Calculated properties

r2SCAN meta-GGA gives a Si dangling bond (backed by three Si, a centre of the Pb family) with added CH3 near the interface of SiO2 on Si(001) (model 3) (0.9 Å into the Si from interface 1) (remark: one site in one model; the site was built around H, so may be tight; a lower structure may be missing; its depth differs with its charge; not checked against measurements) a binding energy (positive if bound) relative to a free CH$_3$ radical, charge 0 before and after of 2.94 eV, a binding energy (bound if positive) w.r.t. the free CH$_3$ radical, p-type limit with E$_F$ at the VBM of Si of 2.94 eV, a CH$_3$ binding energy vs. the free radical, positive when bound, E$_F$ at Si mid-gap of 2.94 eV and a binding energy (positive if bound) relative to a free CH$_3$ radical, Fermi level at the CBM of Si of 2.77 eV.